First-principles data

[HSE06 (partly with r²SCAN force constants) + T-matrix and Boltzmann transport] ZnInGaO4 [R3m], P on In's site, ordered model, charge +2, no free-carrier scattering, 1e20 defects/cm³ (remark: the same calculation in r2SCAN missed its lab check on dopants that give free carriers; the defect's scattering is probably a little low; the real, disordered material conducts heat much less well): mean defect-induced phonon scattering rate at 0.5 THz = 0.060 ns⁻¹, mean defect-induced phonon scattering rate at 1 THz = 1.0 ns⁻¹, mean defect-induced phonon scattering rate at 1.5 THz = 5.3 ns⁻¹, mean defect-induced phonon scattering rate at 2 THz = 26 ns⁻¹, mean defect-induced phonon scattering rate at 4 THz = 100 ns⁻¹